First-principles data

At the DD-r²SCANH level, MgLi<sub>2</sub>SiS<sub>4</sub> [I-42m] shows a theoretical E<sub>gap</sub> of 5.12 eV.